1. CCHCHCC on Ru(10-15): rev-vdW-DF2 minimum bond length from adsorbed-species carbon to surface ruthenium 2.01 Å, longest C-C bond length in the adsorbate 1.46 Å, maximum C-H bond length within the adsorbate 1.10 Å